Computed values

1. a-InGaZnO (In:Ga:Zn = 1:4:1), 12 Zn atoms, quenched structure 6, no defects: LAK on r2SCAN geometries (remark: such values missed their lab check; a learned potential made the glass) mean absolute ⁶⁷Zn quadrupolar coupling constant C_Q over all sites 23.2 MHz, ⁶⁷Zn QCC C_Q (mean magnitude over the 9 atoms with oxygen coordination number 4) 25.4 MHz, ⁶⁷Zn QCC C_Q (mean magnitude over the 3 atoms with oxygen coordination number 5) 16.6 MHz
2. a-InGaZnO (In:Ga:Zn = 10:1:1), 6 Zn atoms, quenched structure 5, no defects: LAK on r2SCAN geometries (remark: such values missed their lab check; a learned potential made the glass) mean absolute ⁶⁷Zn quadrupolar coupling constant C_Q over all sites 20.7 MHz, ⁶⁷Zn QCC C_Q (mean magnitude over the 3 atoms with oxygen coordination number 4) 21.1 MHz, ⁶⁷Zn QCC C_Q (mean magnitude over the 3 atoms with oxygen coordination number 5) 20.2 MHz